DFT results

1. demicheleite-(I) (BiSI): rev-vdW-DF2 me* 0.33 m_0
2. ScGaN2 (P3m1), +3% biaxial strain in the (11-20) plane, other dimensions held: GGA-PBE me* 0.19 m_0
3. RbBiTe2 (P63/mmc): r²SCAN me* 0.17 m_0
4. Ga2InP3 (No. 156), (0001) biaxial strain, ε∥ = -2.25%, ε⊥ = 0: GGA-PBEsol (remark: doubtful) me* 0.38 m_0
5. Sn4Se5S3 (No. 8), +2% isotropic strain within the (010) plane: LAK me* 0.37 m_0
6. Na2MgSiO4 (C2221): GGA-PBEsol me* 0.44 m_0
7. BaFe2HfO6 (No. 146): GGA-PBE (remark: doubtful) me* 6.82 m_0
8. SrMgF4 (No. 123): GGA-PBEsol me* 0.51 m_0
9. pyrochlore Bi2Sn2O7 (Fd-3m), -2% uniaxial strain along [001]: GGA-PBE me* 0.39 m_0
10. lonsdaleite (C), under an applied pressure of 2 GPa: GFN1-xTB (tight binding) me* 0.51 m_0; vs experiment: C (diamond, Fd-3m) at ambient pressure: electron mass = 0.386 m_e (single crystal, conductivity, time-resolved cyclotron resonance)
11. SiO2 (No. 198), uniaxial strain ε = +1.2% along [110]: GGA-PBEsol me* 0.56 m_0; vs experiment: SiO2 (amorphous): electron mass = 0.5 m_e (film, tunnelling effective mass, thermally grown thin oxide, Fowler-Nordheim tunnelling)
12. MgZn4S5 (No. 160), -1.5% isotropic strain within the (0001) plane: PBE+D3 me* 0.19 m_0
13. TiCl4 (No. 13): vdW-DF-cx (remark: doubtful) me* 3.66 m_0
14. Al8P3As5 (Pm), -3.6% uniaxial strain along [001]: GGA-PBEsol me* 0.31 m_0
15. Ba2H3NO6 (No. 189), at the lattice parameters of Sr2H3NO6: GGA-PBEsol me* 3.21 m_0
16. Sr2BiNbO6 (No. 25): GGA-PBE (remark: doubtful) me* 1.93 m_0
17. SrPbTi2O6 (No. 121): GGA-PBEsol (remark: doubtful) me* 0.62 m_0
18. NaLi7O4 (No. 166): GGA-PBE me* 0.49 m_0
19. TiSiC2 (No. 156), -1.2% isotropic strain within the (0001) plane: GLLB-SC (remark: doubtful) me* 0.42 m_0
20. K2NiF4-type Ca2SiO4, (110) biaxial strain, ε∥ = +2%, ε⊥ = 0: GGA-PBEsol me* 0.63 m_0
21. BiGe2SbSe5 (No. 156): rev-vdW-DF2 (remark: doubtful: the gap is so narrow that the bands may be inverted) me* 0.14 m_0
22. MnSe (No. 166), +1% isotropic strain within the (11-20) plane: GGA-PBEsol (remark: doubtful: the gap is so narrow that the bands may be inverted) me* 1.39 m_0
23. ScAl5N6 (No. 156): DFT-LDA me* 0.96 m_0
24. RbCsPtI6 (No. 216): GGA-PBE me* 0.32 m_0